First-principles data

Be₃Ni(100) slab in I4/mmm, t_film = 6.3 Å | DFT (r2SCAN) (remark: doubtful: it includes the strain energy of another functional's geometry) | surface energy per unit area 2.5 J/m2